## SiOCH model surface of methylated a-SiO2 (2.8 Si-CH3/nm², 1.4 OH/nm²), reaction O-H* + RuCp2 → O-Ru(C5H5)* + CpH (RuCp2 = bis(cyclopentadienyl)ruthenium) at a full inhibitor layer of butylphosphonic acid (bound by BuPO3H2 + OH* → PC4H10O3* + H2O; 0.7 per nm²), 1.45 nm² slab cell, gas phase at 10 Pa
transition-state theory on ωB97M-V//r²SCAN+rVV10 results
remark: not checked against measurements; one patch of a glass that a learned potential made; the slab may have a lower form; with estimated vibrations
log10 of the rate constant of the reaction from the adsorbed state in s⁻¹ (250 °C): -15.1